{"compound": "TaVMo6", "space_group": "P4/mmm", "system": "substitutional hafnium impurity at the tantalum site (Hf(Ta)), sublattice concentration 1/4", "method": "PBEsol", "D(E) averaged from about 0.4 eV below to about 0.4 eV above EF [states/eV per atom]": 0.557}
{"compound": "Pd4Ag5", "space_group": "C2/m", "system": "substitutional copper impurity at the palladium site (CuPd) (next to 8 Ag and 4 Pd), sublattice concentration 1/16", "method": "r2SCAN+SOC", "D(E) averaged from about 0.4 eV below to about 0.4 eV above EF [states/eV per atom]": 0.352}
{"compound": "Sr2Pd6CuAg3", "space_group": "P-6m2", "method": "r²SCAN", "D(E) averaged from about 0.4 eV below to about 0.4 eV above EF [states/eV per atom]": 0.376, "ΔH_mix relative to SrPd3Cu2 (P6/mmm) and SrPd3Ag2 (P6/mmm) [meV/atom]": 12.25}
{"compound": "Zr3Ta4C7", "space_group": "P1", "method": "r2SCAN+SOC", "D(E) averaged from about 0.4 eV below to about 0.4 eV above EF [states/eV per atom]": 0.259}
{"compound": "La2IrGe3", "space_group": "P6/mmm", "system": "substitutional copper impurity at the iridium site (CuIr), sublattice concentration 1/4", "method": "PBEsol", "D(E) averaged from about 0.4 eV below to about 0.4 eV above EF [states/eV per atom]": 0.458}
{"compound": "HfSnS3Te", "space_group": "P3m1", "system": "substitutional phosphorus impurity at the sulfur site (PS) (site 1 of 3), sublattice concentration 1/12", "method": "HSE03", "D(E) averaged from about 0.4 eV below to about 0.4 eV above EF [states/eV per atom]": 0.217}
{"compound": "YHfPt6", "space_group": "P4/mmm", "system": "neutral missing platinum atom (VPt) (next to 8 Pt and 4 Y), supercell size: 32 atoms", "method": "BEEF-vdW", "D(E) averaged from about 0.4 eV below to about 0.4 eV above EF [states/eV per atom]": 0.478}
{"compound": "Pd4Ni2Ge2Si", "space_group": "Amm2", "system": "neutral palladium-on-silicon antisite (PdSi), supercell size: 36 atoms", "method": "PBEsol", "D(E) averaged from about 0.4 eV below to about 0.4 eV above EF [states/eV per atom]": 0.456}